{"formula": "the reaction Rh(acac)3* → Rh(acac)2* + acac* on Rh(211) precovered with 11.2 B per nm²", "case": "1.78 nm² cell, acac: acetylacetonate", "xc": "RPBE//rev-vdW-DF2", "remark": "the surface itself rearranges; DFT didn't follow the whole path; the reactant is unbound in this method, so this means little", "activation barrier from the adsorbed reactant [eV]": 1.87}
{"formula": "the reaction Ru(dmpd)2* → Ru(CH3C(CH)CHC(CH2)CH3)(dmpd)* + H* on Ru(10-15) precovered with 5.9 O per nm²", "case": "1.69 nm² cell, dmpd: 2,4-dimethylpentadienyl", "xc": "r2SCAN+rVV10//rev-vdW-DF2", "remark": "the same calculation in rev-vdW-DF2 missed its lab check on clean surfaces' barriers; the layer rearranges into a higher form than its reference, and a lower one may exist; the search may have missed a lower arrangement of the layer", "activation barrier from the adsorbed reactant [eV]": 0.47, "energy of the transition state relative to the gas-phase reactant [eV]": -2.91}
{"formula": "surface dissociation step AlF₃* + * → AlF₂* + F* on Al/Ru-terminated RuAl(110)", "xc": "optB88-vdW//rev-vdW-DF2", "remark": "the same calculation in rev-vdW-DF2 missed its lab check", "activation barrier from the adsorbed reactant [eV]": 0.60, "energy of the transition state relative to the gas-phase reactant [eV]": -1.10}
{"formula": "the reaction N2H4* → 2 NH2* on Mo(321) precovered with 2.4 (Cp) per nm²", "case": "1.67 nm² cell", "xc": "optB88-vdW//rev-vdW-DF2", "remark": "the same calculation in rev-vdW-DF2 missed its lab check on clean surfaces' barriers; the layer has a lower arrangement that the search missed", "activation barrier from the adsorbed reactant [eV]": 0.32}
{"formula": "cyclo[CCCH₂CH₂CH(O)CCHCH]* → CHCHCCH(O)CH₂CH₂CC* on Ir(100)", "xc": "RPBE//rev-vdW-DF2", "activation barrier from the adsorbed reactant [eV]": 0.79}
{"formula": "reaction NH* → H* + N* on Al/Ni-terminated NiAl(110) precovered with 7.5 Al(CH3) per nm²", "case": "0.94 nm² cell", "xc": "RPBE//rev-vdW-DF2", "remark": "an adsorbed state may be short-lived; the barrier may be too high, as the path starts above the reactants' lowest state; the surface itself rearranges; the layer rearranges into a higher form than its reference, and a lower one may exist", "activation barrier from the adsorbed reactant [eV]": 2.75}